[r²SCAN] hexagonal Zr4C2BiP (P-6m2, #187), Bi–Zr antisite pair, charge: 0: ΔE for site exchange of a nearby atom pair = 4.72 eV
[r²SCAN] tetragonal yttrium iron iridium germanide (Y2FeIr4Ge3) (P-4m2, #115), Fe–Ge antisite pair, charge: 0: ΔE for site exchange of a nearby atom pair = 0.60 eV
[r²SCAN] orthorhombic Ti4GeN2 (Cmcm, #63), Ge–Ti antisite pair, charge: 0: ΔE for site exchange of a nearby atom pair = 5.53 eV
[r²SCAN] MgRuSn4 (I4/mcm), Mg and Sn on each other's sites, charge: 0: ΔE for site exchange of a nearby atom pair = 1.18 eV
[r²SCAN] monoclinic magnesium zinc oxide (MgZn7O8) (Cm, #8), Mg–Zn antisite pair, charge: 0: ΔE for site exchange of a nearby atom pair = 0.00 eV
[r²SCAN] IrAs3 (Im-3), As and Ir on each other's sites, charge: 0: ΔE for site exchange of a nearby atom pair = 5.48 eV
[r²SCAN] rhombohedral MgZnSeS (R3m, #160), Mg–Zn antisite pair, charge: 0: ΔE for site exchange of a nearby atom pair = 0.15 eV
[r²SCAN] monoclinic Ti2GeSi (P21/m, #11), Ge–Si antisite pair, charge: 0: ΔE for site exchange of a nearby atom pair = 0.16 eV
[r²SCAN] tetragonal calcium gold zinc silicide (Ca2AuZn4Si3) (P-4m2, #115), Si–Zn antisite pair, charge: 0: ΔE for site exchange of a nearby atom pair = -0.18 eV
[r²SCAN] hexagonal calcium palladium germanide (Ca2PdGe3) (P6/mmm, #191), Ge–Pd antisite pair, charge: 0: ΔE for site exchange of a nearby atom pair = 0.95 eV
[r²SCAN] monoclinic Fe3Pd8 intermetallic (C2/m, #12), Fe–Pd antisite pair, charge: 0: ΔE for site exchange of a nearby atom pair = 0.19 eV
[r²SCAN] tetragonal YBiO2F2 (P-4m2, #115), Bi–Y antisite pair, charge: 0: ΔE for site exchange of a nearby atom pair = 0.12 eV
[r²SCAN] B2 MnNi (Pm-3m, #221), Mn–Ni antisite pair, charge: 0: ΔE for site exchange of a nearby atom pair = 1.44 eV
[r²SCAN] orthorhombic strontium magnesium germanide (SrMgGe) (Pnma, #62), Mg–Sr antisite pair, charge: 0: ΔE for site exchange of a nearby atom pair = 1.61 eV
[r²SCAN] tetragonal titanium vanadium nitride (TiVN2) (P4/mmm, #123), Ti–V antisite pair, charge: 0: ΔE for site exchange of a nearby atom pair = 0.19 eV
[r²SCAN] cubic gallium aluminum phosphide (Ga3AlP4) (P-43m, #215), Al–Ga antisite pair, charge: 0: ΔE for site exchange of a nearby atom pair = -0.01 eV
[r²SCAN] orthorhombic lutetium copper oxide (Lu2Cu2O5) (Pna21, #33), Cu–Lu antisite pair, charge: 0: ΔE for site exchange of a nearby atom pair = 1.81 eV
[r²SCAN] tetragonal hafnium zirconium oxide (Hf3ZrO8) (I-42m, #121), Hf–Zr antisite pair, charge: 0 (remark: Another defect let the crystal relax to a form that is 22 meV per atom lower, so the crystal is unstable at 0 K, and these numbers are for the undistorted form): ΔE for site exchange of a nearby atom pair = 0.00 eV
[r²SCAN] orthorhombic La3Ni intermetallic (Pnma, #62), La–Ni antisite pair, charge: 0: ΔE for site exchange of a nearby atom pair = 2.96 eV
[r²SCAN] A15 triniobium aluminide, Al–Nb antisite pair, charge: 0: ΔE for site exchange of a nearby atom pair = -0.16 eV
[r²SCAN] LaRhSi2 (Cmcm), Rh and Si on each other's sites, charge: 0: ΔE for site exchange of a nearby atom pair = 0.30 eV
[r²SCAN] hexagonal Zr5ZnSn3 intermetallic (P63/mcm, #193), Sn–Zn antisite pair, charge: 0: ΔE for site exchange of a nearby atom pair = 1.23 eV
[r²SCAN] orthorhombic titanium tin oxide (Ti3Sn7O20) (Cmmm, #65), Sn–Ti antisite pair, charge: 0: ΔE for site exchange of a nearby atom pair = -0.11 eV
[r²SCAN] monoclinic Cr3Se4 (C2/m), Cr and Se on each other's sites, charge: 0 (remark: ends as another defect, in which an exchanged atom lies far from the site that it was given): ΔE for site exchange of a nearby atom pair = 5.42 eV
[r²SCAN] monoclinic RbZn4(BO3)3 (P2/c, #13), B–Zn antisite pair, charge: 0: ΔE for site exchange of a nearby atom pair = 2.04 eV